r²SCAN gives a (321) slab of ClCuH3N in I213 a surface energy of 0.14 J/m2.
r²SCAN+rVV10 gives a (001) slab of PdSSe in P212121 an ionization energy of 5.05 eV.
r²SCAN predicts that a (114) slab of Ag2Au3Zn3 in Immm has a work function of 4.70 eV.
r²SCAN predicts that a (331) slab of Cl6Cs2V in Fm-3m has a surface energy of 0.12 J/m2.
r²SCAN predicts that CuTa3 in P4/mmm has a volume of 16.5 Å³/atom.
r²SCAN+rVV10 predicts that a (001) slab of Ag2HgSSnTe3 in Cm (remark: may be polar) has a surface energy of 0.65 J/m2.
Meep, on r²SCAN with the gap of HSE06 gives Sr3NiOs2O9 in P-3m1 a wire-grid extinction ratio at 193 nm of 27.1 dB and a wire-grid transmittance at 193 nm of 32 %.
r²SCAN gives Co5FeGa4 in P4/mmm a largest atomic moment of 3.09 μB, a magnetisation of 0.51 T, a size of the spin polarisation at Fermi level of 5 % and a lead of parallel spins over the best other order of 118 meV per magnetic atom.
r²SCAN predicts that a (112) slab of Hf8NNi4 in Imma (NM calculation) has a surface energy of 2.22 J/m2.
r²SCAN gives NaCl-type dysprosium bismuthide a density of 9.87 g/cm³, an energy above competing phases of -278 meV/atom and a states at Fermi level of 0.11 per eV per atom.
r²SCAN gives a (010) slab of CdCsSmTe3 in Cmcm a surface energy of 0.19 J/m2.
r²SCAN predicts that a (110) slab of Mg2S2SeZn in Cmc21 has a surface energy of 0.50 J/m2.